SrIr6Si4 in P-6m2, No. 187
functional: r2SCAN
D_calc: 13.68 g/cm^3
formation energy ΔEcp relative to the most competing phases: 2 meV per atom
cohesion energy: 6.51 eV per atom
DOS at EF: 0.28 per eV per atom

Be31FeO32 in Fmm2, No. 42
functional: r2SCAN
D_calc: 3.03 g/cm^3
formation energy ΔEcp relative to the most competing phases: 45 meV per atom
cohesion energy: 6.22 eV per atom

sodium stannate trihydrate in P-3, No. 147
functional: r2SCAN+rVV10
D_calc: 3.23 g/cm^3
formation energy ΔEcp relative to the most competing phases: -28 meV per atom
cohesion energy: 3.92 eV per atom
experiment: Na2Sn(OH)6 (hexagonal, R-3): density 3 g/cm³ (single crystal)

KLuSe2 in R-3m, No. 166
functional: r2SCAN
D_calc: 5.53 g/cm^3
formation energy ΔEcp relative to the most competing phases: -168 meV per atom
cohesion energy: 4.54 eV per atom

niobium indium carbide MAX phase
functional: r2SCAN
D_calc: 8.21 g/cm^3
formation energy ΔEcp relative to the most competing phases: -48 meV per atom
cohesion energy: 6.24 eV per atom
DOS at EF: 0.42 per eV per atom
experiment: density 8.3 g/cm³ (theoretical density from lattice parameters)

Sc3OsC4 in Immm, No. 71
functional: r2SCAN+rVV10
D_calc: 6.76 g/cm^3
formation energy ΔEcp relative to the most competing phases: -5 meV per atom
cohesion energy: 7.08 eV per atom
DOS at EF: 0.29 per eV per atom

Tl2Sr3O6 in Pbam
functional: r2SCAN
D_calc: 7.24 g/cm^3
formation energy ΔEcp relative to the most competing phases: 5 meV per atom
cohesion energy: 4.45 eV per atom

Bi7Ga16MoS32 in I4, No. 79
functional: r2SCAN
D_calc: 4.47 g/cm^3
formation energy ΔEcp relative to the most competing phases: 36 meV per atom
cohesion energy: 3.58 eV per atom

YPdAg in Cmcm, No. 63
functional: r2SCAN
D_calc: 8.21 g/cm^3
formation energy ΔEcp relative to the most competing phases: -3 meV per atom
cohesion energy: 4.34 eV per atom
DOS at EF: 0.49 per eV per atom

AgHg2InS4 in Cm, No. 8
functional: r2SCAN+rVV10
D_calc: 6.27 g/cm^3
formation energy ΔEcp relative to the most competing phases: 42 meV per atom
cohesion energy: 2.81 eV per atom

IrBe4Cd3Sn8P16 in I-4
functional: r2SCAN
D_calc: 4.71 g/cm^3
formation energy ΔEcp relative to the most competing phases: 114 meV per atom
cohesion energy: 3.49 eV per atom

delafossite CuScO2 in R-3m
functional: r2SCAN
D_calc: 4.59 g/cm^3
formation energy ΔEcp relative to the most competing phases: 12 meV per atom
cohesion energy: 5.99 eV per atom